{"formula": "AlAs₂Ga", "sg": "P1, #1", "case": "P1 ordering", "xc": "SevenNet-l3i5+D3(BJ) (machine-learned potential)", "atomic volume [Å^3/atom]": 22.9}